* (001)-oriented NbAlO4 surface [P2/c], slab thickness = 12.2 Å: PBEsol electron affinity (EA) 3.99 eV